First-principles data

Q: What does DFT (r2SCAN) give for monoclinic Ba₂Nb₂O₇ (space group C2/m)?
A: The mass per unit volume is 4.23 g/cm^3, the E_hull (compound itself excluded from the hull) is 105 meV/atom and the atomization energy per atom is 6.43 eV atom⁻¹.